Calculations on a neutral zirconium antisite on the tungsten site in SiWZr [P31m] (calculated in a cell of 27 atoms) with vdW-DF yield a density of electronic states g(E) within roughly 0.4 eV on either side of the Fermi level of 0.767 states/eV per atom.